Simulation summary

crystal & symmetry & system & method & remark & result \\
\hline
Cu$_{2}$Ca$_{3}$O$_{5}$ & Immm, orthorhombic & (110) surface, terminated by half a plane of O over Ca$_{3}$Cu$_{2}$O$_{3}$ & r2SCAN & - & outward relaxation of surface O atoms relative to the slab center -0.28 angstrom \\
VMgCuO$_{4}$ & Cmcm, orthorhombic & missing Mg atom (Va$_{Mg}$) & r2SCAN with HSE06 band edges & further charges may be stable & unpaired-spin count for q = -1 1; unpaired-spin count for q = -2 0.00 \\
C40 VSi2 & P6422 & dilute In solute & r2SCAN & it replaces Si; with a chemical potential of -0.29 eV for the replaced atom & solution energy E$_{sol}$ (elemental solute reference) 2.14 eV \\
Ca$_{4}$SrP$_{8}$ & C2/m, monoclinic & O incorporated on the P sublattice (OP), 8j, frac. coords. 0.22 0.35 0.73 & r2SCAN with HSE06 band edges & - & E(+/−) - E$_{VBM}$ 1.17 eV; E$_{CBM}$ - E(+/−) 0.70 eV \\